r²SCAN gives BeCd₅Te₆ (R3) a lowest q = 0 optical phonon frequency ν_opt (minus sign if imaginary) of 31.71 cm-1, a one-third of the trace of the high-frequency dielectric tensor of 7.328 and a directionally averaged long-wavelength refractive index of 2.707.

PBEsol predicts that Hf₄AuN₂S (P-6m2) has a V/N of 15 Å^3/atom.

MACE-MPA-0 (machine-learned potential) gives MnFeCo₆B₄ (Amm2) a transverse elastic wave velocity in the polycrystal of 3.961 km s⁻¹ and a θD^el of 636.3 K.

r²SCAN+rVV10 gives Tl4Cu3AgS4 (I-42m) a formation energy of -0.3 eV per atom.

OFR2 gives HfTi₃Ga₄Sb₄ (I4mm) a V/N of 19 Å^3/atom.

HSE06+D3(BJ) gives ZrSnPtSe6 (Cm) a calculated bandgap of 1.1 eV.

HSE06 gives MnFeGa₂ (Fm-3m) a formation energy of 0.0 eV per atom.

HSE06 gives VWMo₂Si₈ (P4/mmm) a calculated bandgap of 0.0 eV.